SevenNet-l3i5 (machine-learned potential) gives RbSc₂F₇ [Cmmm, No. 65] a volume per atom of 14.9 Å3/atom.
rVV10 gives a free-standing 2D crystal of thallium(III) oxychloride [Pmmn, No. 59] (1-layer slab) an electron affinity (EA) of 6.80 eV.
DFT-HSE06 gives Pb substituting for Ta in TaSi2 [P3212] (1 in 9) an electronic density of states near the Fermi level (within about 0.4 eV) of 0.249 states/eV per atom.
DFT (LDA) gives Fe substituting for Ir (site 1 of 2) in SrIr2P2 [P32] (1 in 18) (remark: doubtful: it includes the strain energy of another functional's geometry) a ΔE_sub of 0.63 eV.
GAM gives Co₂PtPd (100) [P4/nmm, No. 129] (film thickness 4.0 Å) an electron work function of 4.40 eV.
HSE12s+SOC gives ordered In₀.₈Al₀.₂P₀.₄Sb₀.₆ (100) [C2, No. 5] (film thickness 4.9 Å) (remark: doubtful: the gap is so narrow that the bands may be crossed or inverted) a computed minimum direct band gap of 0.160 eV.
DFT-HSE06 gives a neutral missing copper atom (next to 6 Au, 4 Cu and 2 Pt) in PtAu₂Cu₃ [C2/m, No. 12] (36-site supercell) an electronic density of states near the Fermi level (within about 0.4 eV) of 0.228 states/eV per atom.
MS0 predicts that a bromine dopant on a sulfur site in Ti₂InS [R3̄m, No. 166] (x_Br = 14.3%) has an electronic density of states near the Fermi level (within about 0.4 eV) of 0.823 states/eV per atom.
TPSSh predicts that ordered MgZr₀.₂₅Ti₀.₇₅O₃ [P1̄, No. 2] (remark: doubtful: it includes the strain energy of another functional's geometry) has a mixing energy relative to MgTiO₃ and MgZrO₃ in the Pnma structure of 9.715 meV atom⁻¹.
WC predicts that V₈Ru (110) [I4/mmm, No. 139] (film thickness 6.3 Å) (remark: doubtful) has an electronic density of states near the Fermi level (within about 0.2 eV) of 1.415 states/eV per atom.
DFT-PBEsol predicts that RuBiAs [P2₁/c, No. 14] has a Debye temperature from elastic constants of 240.5 K.
DD-PBE0 gives hexagonal YGaO₃ [P6₃cm, No. 185] a computed largest spacing between adjacent energy levels near the Fermi level of 5.539 eV and a computed E_gap (HOMO-LUMO) of 5.539 eV.